formula	theory	remark	result
a-In$_6$Ge$_{22}$Se$_{72}$	r²SCAN	a learned potential made the glass	static dielectric constant 9.22
amorphous 62.1SnO$_2$·17.9Al$_2$O$_3$·12.4In$_2$O$_3$·7.6Ga$_2$O$_3$	r2SCAN with HSE06's shift	a learned potential made the glass	refractive index at 633 nm 1.963
a-(ZnO)$_{0.58}$(SnO$_2$)$_{0.284}$(In$_2$O$_3$)$_{0.136}$	r²SCAN	a learned potential made the glass	static dielectric constant 13.6
Zr$_{67}$W$_{28}$Al$_5$ metallic glass	r²SCAN	a learned potential made the glass	density 9.097 g/cm³; mean coordination 12.4; mean bond length 3.103 Å; formation energy 0.156 eV/atom
amorphous 81SiO$_2$·14.3B$_2$O$_3$·4.8Al$_2$O$_3$	r²SCAN	a learned potential made the glass	static dielectric constant 4.10
a-Ge$_{48}$Se$_{45}$S$_7$	r2SCAN with HSE06's shift	a learned potential made the glass; this method failed a lab check: Tauc gap, between like materials	theoretical Tauc gap 0.923 eV
a-Al$_{0.58}$Si$_{0.35}$Ba$_{0.07}$O$_{0.82}$N$_{0.547}$	r2SCAN+rVV10	a learned potential made the glass	density 3.270 g/cm³; Young's modulus 153 GPa; mean coordination of the cations 4.48; mean bond length 1.928 Å; formation energy -2.33 eV/atom
a-(SnO$_2$)$_{0.5}$(SiO$_2$)$_{0.3}$(GeO$_2$)$_{0.2}$	r2SCAN+rVV10	a learned potential made the glass	density 4.736 g/cm³; Young's modulus 83.4 GPa; mean coordination of the cations 4.90; mean bond length 1.899 Å; formation energy -2.03 eV/atom
amorphous Ta76Ti24 oxide	r²SCAN	a learned potential made the glass	static dielectric constant 21.3
amorphous 29.9In$_2$O$_3$·54.5SnO$_2$·15.6SiO$_2$	r2SCAN with HSE06's shift	a learned potential made the glass	refractive index at 633 nm 2.010
amorphous Hf92Lu8 oxide	r2SCAN+rVV10	a learned potential made the glass	density 9.472 g/cm³; Young's modulus 146 GPa; mean coordination of the cations 6.40; mean bond length 2.117 Å; formation energy -3.73 eV/atom
amorphous Ta72Zr20Ti8 oxide	r2SCAN with HSE06's shift	a learned potential made the glass	theoretical Tauc gap 4.56 eV; refractive index at 633 nm 2.145